Computed values

Crystal & System & Theory & Remark & Energy of adsorption (negative = exothermic) [eV] \\
\hline
CH3 adsorbed on Mo(110) precovered with 1.1 PhMe per nm² & simulation cell of 1.75 nm² in the surface plane & RPBE//rev-vdW-DF2 & the same calculation in rev-vdW-DF2 missed its lab check on clean surfaces & -1.99 \\